Computed values

Calculations on the gas-phase dissociative electron attachment e⁻ + TeMe(vinyl) → Te(vinyl)⁻ + CH3 with CCSD(T)//ωB97X-D3(BJ) (remark: not checked against measurements) yield a 0 K thermochemical threshold energy of 0.26 eV.
Calculations on (Sc, Nb) co-doped SrTiO3 perovskite (1 Sc and 1 Nb on Ti sites per 8 f.u.) (lowest-energy config. found, stress = 0, SG P1, pseudocubic a ≤ b ≤ c) with PBEsol (remark: not checked against measurements; functionals give different space groups; omits the quantum motion that keeps real SrTiO3 non-polar; includes local shifts around the defects) yield an average Ti polar off-centering along a of 0.038 Å, a mean polar displacement Δ_Ti along b of 0.042 Å and an avg. Ti polar shift ∥ c of 0.093 Å.